At the r2SCAN+rVV10 level, gallium-doped wurtzite Zn0.67Mg0.33O (8.33% of the cation sites) with 4.17% compensating cation vacancies (fully relaxed, one Zn26Mg16Ga4O48 SQS, uniform switching through the layered hexagonal (P6_3/mmc) structure) shows a Ps = ΔP/2 along the c axis of 74.4 μC/cm², an anion switching displacement relative to the cations (mean) of 1.077 angstrom and a path-averaged dynamical charge of the anion of -2.00 e.
According to DFT-PBEsol, wurtzite AlN co-doped with B (12.5% of cation sites) and Gd (12.5% of cation sites) (fully relaxed, one Al36B6Gd6N48 SQS, uniform switching through the layered hexagonal (P6_3/mmc) structure) has a Ps = ΔP/2 along the c axis of 129.8 μC/cm².
According to DFT (LDA), yttrium-doped wurtzite AlN (8.33% of cation sites) ((0001) film, +2% biaxial strain, Al44Y4N48 SQS cell, homogeneous polarization switching via the h-BN-like structure) has a Ps = ΔP/2 along the c axis of 116.8 μC/cm².
According to r2SCAN+rVV10, w-Al0.75Sc0.25N with 6.25% O on the anion sublattice and 2.08% compensating vacancies on the cation sublattice ((0001) film, -1% biaxial strain, Al35Sc12N45O3 SQS cell, homogeneous polarization switching via the h-BN-like structure) has a Ps = ΔP/2 along the c axis of 118.3 μC/cm², an anion switching displacement relative to the cations (mean) of 1.132 angstrom and a path-averaged dynamical charge of the anion of -2.90 e.
At the DFT-PBEsol level, magnesium-doped wurtzite BeO (4.17% of cation sites) (fully relaxed, one Be46Mg2O48 SQS, uniform switching through the layered hexagonal (P6_3/mmc) structure) shows a Ps = ΔP/2 along the c axis of 120.9 μC/cm².
At the DFT-PBEsol level, aluminum-doped wurtzite ZnO (12.5% of the cation sites) with 6.25% compensating cation vacancies (fully relaxed, one Zn39Al6O48 SQS, uniform switching through the layered hexagonal (P6_3/mmc) structure) shows a Ps = ΔP/2 along the c axis of 83.4 μC/cm².